First-principles data

bare Mo(110) surface, ordered monolayer of the thiol C8H18S (R-SH → RS* + ½ H2, R = octyl), 3.58 molecules per nm², 1 per cell by rev-vdW-DF2 -> number of gauche dihedrals in the tail chains 0 per cell, number of adsorbate–surface bonds averaged over the molecules 3 per molecule, average S(molecule)–Mo(surface) bond distance 2.47 angstrom
pristine (101) face of TiO2 in the anatase structure, ordered monolayer of the alcohol C4H10O (R-OH → RO* + H*, R = butyl, H* on a surface anion), 2.58 molecules per nm², 1 per cell by rev-vdW-DF2 (remark: protons moved, so the layer isn't quite the equation's product) -> number of gauche dihedrals in the tail chains 0 per cell, number of adsorbate–surface bonds averaged over the molecules 1 per molecule, adsorbate–surface O–Ti bond length 2.24 angstrom
pristine (100) face of TiN, ordered monolayer of the carboxylic acid C13H26O2 (R-COOH → RCOO* + ½ H2, R = dodecyl), 4.48 molecules per nm², 2 per cell by rev-vdW-DF2 -> number of gauche dihedrals in the tail chains 0 per cell, number of adsorbate–surface bonds averaged over the molecules 2 per molecule, average O(molecule)–Ti(surface) bond distance 2.07 angstrom
bare Au(111) surface, ordered monolayer of the carboxylic acid C5H10O2 (R-COOH → RCOO* + ½ H2, R = butyl), 4.58 molecules per nm², 1 per cell by rev-vdW-DF2 (remark: without the herringbone reconstruction) -> number of gauche dihedrals in the tail chains 0 per cell, number of adsorbate–surface bonds averaged over the molecules 2 per molecule, average O(molecule)–Au(surface) bond distance 2.24 angstrom
bare Cu(100) surface, ordered monolayer of the thiol C8H18S (R-SH → RS* + ½ H2, R = octyl), 3.94 molecules per nm², 1 per cell by rev-vdW-DF2 (remark: without the metal adatoms that real thiolates bind) -> number of gauche dihedrals in the tail chains 0 per cell, number of adsorbate–surface bonds averaged over the molecules 4 per molecule, average S(molecule)–Cu(surface) bond distance 2.39 angstrom
bare W(110) surface, ordered monolayer of the phosphonic acid C10H6F17O3P (R-PO(OH)2 → RPO3H* + ½ H2, R = 1H,1H,2H,2H-perfluorodecyl), 2.36 molecules per nm², 1 per cell by rev-vdW-DF2 -> number of gauche dihedrals in the tail chains 1 per cell, number of adsorbate–surface bonds averaged over the molecules 3 per molecule, average O(molecule)–W(surface) bond distance 2.27 angstrom
pristine m-HfO2(-111), ordered monolayer of the thiol C4H10S (R-SH → RS* + H*, R = butyl, H* on a surface anion), 4.58 molecules per nm², 2 per cell by rev-vdW-DF2 (remark: protons moved, so the layer isn't quite the equation's product) -> number of gauche dihedrals in the tail chains 0 per cell, number of adsorbate–surface bonds averaged over the molecules 1 per molecule, average S(molecule)–Hf(surface) bond distance 2.71 angstrom
pristine m-WO3(001), ordered monolayer of the phosphonic acid C8H19O3P (R-PO(OH)2 → RPO3H* + H*, R = octyl, H* on a surface anion), 3.69 molecules per nm², 2 per cell by rev-vdW-DF2 (remark: protons moved, so the layer isn't quite the equation's product) -> number of gauche dihedrals in the tail chains 0 per cell, number of adsorbate–surface bonds averaged over the molecules 1 per molecule, average O(molecule)–W(surface) bond distance 2.17 angstrom